Simulation summary

When tetragonal Cs3KSe2 (space group P-4m2) is calculated with PET-OMAD-S (machine-learned potential) (remark: without LO-TO splitting), the ω_max(Γ) is 123 1/cm.
When Y2S2BrI (space group Pmm2) is calculated with r2SCAN+D3(BJ) (remark: without LO-TO splitting), the ω_max(Γ) is 314 1/cm.
When tetragonal Ta2Ni (space group I4/mmm) is calculated with N12 (remark: without LO-TO splitting), the ω_max(Γ) is 199 1/cm.
We ran PBEsol on triclinic Ge4S7O (space group P1) (remark: without LO-TO splitting) and found that its ω_max(Γ) is 750 1/cm.
We ran PBEsol on Sr2GeO4 (space group P21/m) (at 6 GPa) (remark: without LO-TO splitting) and found that its ω_max(Γ) is 757 1/cm.
When cubic CaMgAgY (space group F-43m) (+3.6% [110] uniaxial strain, lateral dimensions fixed) is calculated with r2SCAN (remark: without LO-TO splitting), the ω_max(Γ) is 226 1/cm.
We ran LDA on cubic TiC (-1.5% uniaxial deformation along [001]) (remark: without LO-TO splitting) and found that its ω_max(Γ) is 596 1/cm.
When tetragonal Be4SeTe3 (space group P-4m2) (2 GPa) is calculated with PET-OMAD-S (machine-learned potential) (remark: without LO-TO splitting), the ω_max(Γ) is 575 1/cm.
When orthorhombic VSi (space group Pnma) is calculated with PBEsol (remark: without LO-TO splitting), the ω_max(Γ) is 486 1/cm.
We ran PBEsol on Cd2ZnO3 (space group Cc) (at 5 GPa) (remark: without LO-TO splitting) and found that its ω_max(Γ) is 537 1/cm.
When tetragonal Zr2Si (space group I4/mcm) (-0.8% (001) biaxial strain) is calculated with r2SCAN (remark: without LO-TO splitting), the ω_max(Γ) is 347 1/cm.
We ran PBEsol on tetragonal HfScIn (space group P4/nmm) (remark: without LO-TO splitting) and found that its ω_max(Γ) is 207 1/cm.